Simulation summary

## Ba<sub>2</sub>AuIn<sub>3</sub> (Cm), 8 GPa
HSE06 results
remark: without LO-TO splitting
top optical phonon: 167 cm⁻¹